DFT results

compound, symmetry, theory, remark, E_f [eV/atom]
YCaO2Cl, "C2/m, no. 12", DFT-PBEsol, -, -3.16
In3P2As, "P63mc, no. 186", DFT (r2SCAN), -, -0.36
Na4Al2Sc2Te3Se5, Cm, PET-OMat-S (machine-learned potential), -, -1.10
Y6PSe3S2, "C2/m, no. 12", hybrid DFT (HSE06), doubtful: it includes the strain energy of another functional's geometry, -2.10